Calculations on a surface Co atom (bonded to 7 Si, and to Cl of the adsorbate; 0.5 Å below the adsorbate-free surface's top heavy atom) beside reacted SiMe2Cl2 (split into C2H6ClSi (on Co) and Cl (on Co and Si)) on CoSi2(111) (bare, Si-Co-Si termination) (0.91 nm⁻² coverage) with r2SCAN ΔSCF on r2SCAN+rVV10 geometries (remark: its lab check passed, but had no case like this; its calibration, in a metal, may not carry over; other products may be lower) yield an EB(Co 2p3/2) (EF = 0, calibrated to one experimental line) of 778.27 eV.
With rev-vdW-DF2//r2SCAN+rVV10, we obtain for the removal of one surface atom as H2O(g) on amorphous InGaZnO4 with 6.0 HCl nm⁻² adsorbed on the clean surface (1.16 nm² surface cell) (remark: not checked against measurements; a rebuilt layer, which a real surface needn't reach; an upper bound; one patch of a glass that a learned potential made) a removal energy of the most easily removed site found, with surface species providing any ligands of 0.99 eV.
With ωB97M-V//ωB97X-D3(BJ), we obtain for gaseous Ti(NH2)⁺ (triplet, cation of: amidotitanium) (remark: the singlet is spin-contaminated, so the true gap is probably about twice this) a singlet–triplet electronic energy gap (ES − ET) of 0.42 eV.
Calculations on the gas-phase dissociative electron attachment e⁻ + AlMe(OSiH3) → Al(OSiH3) + CH3⁻ with B2GP-PLYP-D3(BJ)//ωB97X-D3(BJ) (remark: not checked against measurements) yield a 0 K thermochemical limit for the reaction of 1.40 eV.
Calculations on the gas-phase reaction SiF3(OEt) → SiF3(OH) + C2H4 with CCSD(T)//PBE0-D3(BJ) (remark: not checked against measurements) yield a single-step enthalpy barrier at 298 K of 250.8 kJ mol⁻¹.
With r2SCAN, we obtain for a Ga atom (neighbours O at 1.83, 1.83 and 1.87 Å; nearest metal Zn at 2.80 Å; 1.69 Å from the defect) with the most spin in its sphere at an O vacancy (charge +1; the missing O was bonded to 1 Ga and 3 Zn; nearest metals Ga at 1.7 Å, Zn at 1.8 Å, Zn at 2.8 Å, Zn at 2.8 Å and Zn at 3.1 Å) in Ga-Zn-O in the amorphous phase (Ga:Zn at. ratio 1:5) (remark: not checked against measurements; a learned potential made the glass; this method's Ga and In couplings were 30 to 70% too small in two measured radicals; the isotropic part lacks core polarization; this form is never the stable one in HSE06) an isotropic hyperfine parameter for ⁶⁹Ga of 1357 MHz, a ⁶⁹Ga hyperfine tensor principal component with the smallest absolute value of 1291 MHz, a ⁶⁹Ga hyperfine coupling Ayy (intermediate-magnitude principal value) of 1294 MHz and a largest-magnitude principal value of the ⁶⁹Ga hyperfine tensor of 1486 MHz.
With RPBE ΔSCF on r2SCAN+rVV10 geometries, we obtain for a surface Ru atom (bonded to 9 Ru, and to C of the adsorbate; 0.1 Å above the adsorbate-free surface's top heavy atom; one of 2 alike) beside the adsorbed product of the step W(CO)5* → W(CO)4* + CO* (earlier: W(CO)6 dissociates at its bond to CO) on uncovered (0001) face of ruthenium (0.99 nm⁻² coverage) (remark: its lab check passed, but had no case like this; the product may have lower forms) an EB(Ru 3d5/2) (EF = 0, calibrated to one experimental line) of 279.87 eV and a Ru 3d5/2 relative binding energy (substrate line set to zero) of -0.13 eV.
Calculations on the acid dissociation [Co(CH2N5)(H2O)5]⁺(aq) ⇌ [Co(CH2N5)(OH)(H2O)3](aq) + H2O + H⁺(aq) (ligand, in any protonation state: 5-aminotetrazolate) with ωB97M-V/SMD//B3LYP-D4 with no outer waters and a literature proton hydration energy (remark: this method missed its lab check; the method's mean absolute error on like measurements is 4.1 log units) yield a pKa (25 °C) of 9.2 and a standard free energy of reaction (ΔG°_r, 25 °C) of 52.6 kJ mol⁻¹.
With vdW-DF2, we obtain for H2O on unpassivated, bare Cu(110) (molecularly adsorbed at 0.93 per nm²) (remark: the same calculation in r2SCAN+rVV10 missed its lab check) a ΔE_ads (negative means binding) of -0.35 eV.
Calculations on atomic Cl on the mixed Si/Ti-terminated Ti5Si3(0001) surface with detailed balance with unit sticking on rev-vdW-DF2 (remark: this method missed its lab check on binding energies; the program warned about an electronic state) yield a base-10 logarithm of the desorption rate constant in s⁻¹ at 200 °C of -39.2, a base-10 logarithm of the desorption rate constant in s⁻¹ at 300 °C of -29.8 and a base-10 logarithm of the desorption rate constant in s⁻¹ at 400 °C of -23.2.
Calculations on HF adsorbate on a bare β-Si3N4(10-10) slab (coverage 0.76 per nm², reacted: split into F (on Si) and H (on N), 1 F-H bond opened) with HSE06-D3//r2SCAN+rVV10 (remark: not checked against measurements; other products may be lower) yield a reactive adsorption energy from the gas (negative if exothermic) of -4.65 eV.
With r2SCAN+rVV10, we obtain for a neutral Te atom on Si's site in hydrogen-terminated Si(001)-2×1 surface (2.36 nm² surface cell) (remark: this method missed its lab check) a segregation energy from the ninth atomic layer to the top atomic layer, with that site's H gone to the gas as ½ H2 (negative if favourable) of -1.55 eV.
With r2SCAN, we obtain for SrPt3Al2 [P6/mmm] (remark: not checked against measurements; the lattice has imaginary phonons at 295 K in one or more functionals) a PDOS_Al-s(EF)/ΣPDOS(EF) of 8 %, a PDOS_Al-p(EF)/ΣPDOS(EF) of 36 % and an Al d contribution to the projected density of states at the Fermi level of 1 %.
With HSE06, we obtain for interstitial Fe (Fe(i)) in diamond cubic Si [Fd-3m] (remark: a lower state may be missing; this method missed its lab check) a most positive stable charge state of 1 e and a lowest stable defect charge state of 0.00 e.
Calculations on SiH4* → SiH3* + H* on Mo(110) already carrying 7.1 × 10¹⁴ F adatoms/cm² (surface cell area 1.12 nm²) with harmonic transition-state theory on optB88-vdW//rev-vdW-DF2 (remark: the same calculation in rev-vdW-DF2 missed its lab check on clean surfaces' barriers; the layer rearranges into a higher form than its reference, and a lower one may exist; an adsorbed state may be short-lived; it may split as it lands) yield a log10 of the rate constant of the forward reaction in s⁻¹ at 200 °C of 12.8, a log10 of the rate constant of the forward reaction in s⁻¹ at 300 °C of 12.8 and a log10 of the rate constant of the forward reaction in s⁻¹ at 400 °C of 12.8.
Calculations on the gas-phase dissociative ionization e⁻ + SeMeCl → SeCl⁺ + CH3 + 2 e⁻ with CCSD(T)//ωB97X-D3(BJ) (remark: not checked against measurements) yield a 0 K thermochemical limit for the reaction of 11.93 eV.
Calculations on the etch step (*O)3SiH + HF(g) + HF(g) → (*O)2SiHF + *OH + HF(g) (HF breaking the Si-O back bond, with a second HF as the proton's relay) on α-cristobalite SiO2(101) with 4.9 Si-H per nm² (1.63 nm² cell) with RPBE//r2SCAN+rVV10 (remark: r2SCAN+rVV10 missed its lab check on barriers) yield an activation barrier relative to the adsorbed reactants of 1.02 eV, a relative TS energy (separated reactants = 0) of 0.76 eV, an E(TS) − E(adsorbed products) of 0.41 eV and an overall Ea (max. rise from any state to a later one, incl. desorption) of 1.02 eV.
With DLPNO-CCSD(T)/CBS//B3LYP-D4 plus ωB97M-V/SMD solvation, we obtain for the aqueous cleavage of the Ge-H bond of GeH(GeH3)2-H (a cluster model of germanium) by HF (no further explicit waters, etchant at 1 mol/L, direct path with no adduct) (remark: this method missed its lab check) a free energy of the pre-reaction complex with respect to the isolated reactants at 25 °C of 23.3 kJ mol⁻¹, an activation free energy ΔG‡ for Ge–H scission with Ge–F bond formation and H transfer at 25 °C (referenced to infinitely separated reactants) of 188.3 kJ mol⁻¹ and a free energy of the product complex with respect to the isolated reactants at 25 °C of -6.1 kJ mol⁻¹.
Calculations on L12 PdCu3 [Pm-3m] (averaged over orientations, single crystal with fully diffuse surfaces) with PBEsol + a Boltzmann size-effect model (remark: not checked against measurements; its bulk resistivity comes from a calculation that missed its lab check) yield a 295 K resistivity of a square nanowire, 5 nm × 5 nm cross-section of 18.7 micro-ohm cm, a 295 K resistivity of a square nanowire, 10 nm × 10 nm cross-section of 10.8 micro-ohm cm, a 295 K resistivity of a square nanowire, 20 nm × 20 nm cross-section of 6.70 micro-ohm cm and a 295 K resistivity of a square nanowire, 50 nm × 50 nm cross-section of 4.20 micro-ohm cm.
With harmonic transition-state theory on rev-vdW-DF2, we obtain for the reaction Ir(cyclo[C(CHCH3)CHCHCHCH])(chd)* → Ir(chd)* + cyclo[C(CHCH3)CHCHCHCH]* on Ir(211) (chd: 1,3-cyclohexadiene) (remark: this method missed its lab check on barriers; an earlier saddle may be higher; no saddle, and the path may rise further) a log10 of the rate constant of the forward reaction in s⁻¹ at 200 °C of 11.6, a log10 of the rate constant of the forward reaction in s⁻¹ at 300 °C of 11.8, a log10 of the rate constant of the forward reaction in s⁻¹ at 400 °C of 11.9 and a lg(k_rev/s⁻¹) at 300 °C, site-normalised, unit coverages of 5.4.
Calculations on a Zn atom (bonded to 4 O; 2.46 Å from the defect) at an O vacancy holding one H (charge +1; as H on metal; the missing O was bonded to 2 In and 2 Zn; nearest metals In at 1.9 Å, Zn at 2.5 Å, In at 2.6 Å, Zn at 3.0 Å and Zn at 3.4 Å) in amorphous In-Ga-Zn oxide (In:Ga:Zn = 1:1:2) with r2SCAN (remark: such values missed their lab check; a learned potential made the glass) yield a ⁶⁷Zn NMR quadrupolar coupling parameter C_Q of 27.4 MHz and an asymmetry ηQ of the quadrupole coupling tensor of 0.49.
Calculations on the aqueous oxidation of the Ge-H bond of Ge(GeH3)F2-H (a cluster model of germanium) by H2O2 (3 further explicit waters, etchant at 1 mol/L, multistep oxidation) with ωB97M-V/SMD//B3LYP-D4 (remark: this method missed its lab check) yield a free energy of the pre-reaction complex with respect to the isolated reactants at 25 °C of 24.1 kJ mol⁻¹, a Gibbs energy of the addition intermediate at 25 °C measured from the isolated reactants of 50.0 kJ mol⁻¹ and a free energy of the product complex with respect to the isolated reactants at 25 °C of -365.0 kJ mol⁻¹.
With HSE06, we obtain for a Cu-for-Hf substitution (Cu(Hf)) in ordered Hf0.5Zr0.5O2 [Pc] (total magnetization (μB): 1 for q = -2, 0 for q = -3) (remark: the host also self-traps holes; from an extrapolated curve; such barriers missed their lab check, and real ones can be far lower) a classical hole capture barrier at charge -3 from the configuration coordinate diagram of 1.76 eV.
With r2SCAN with semicore states, we obtain for an O atom (bonded to 1 In and 3 Zn at 2.00 to 2.11 Å) in amorphous 4:2:3 indium-gallium-zinc oxide (undefected host, quenched structure no. 4) (remark: such values missed their lab check; a learned potential made the glass) a ¹⁷O quadrupolar coupling constant C_Q of -3.29 MHz.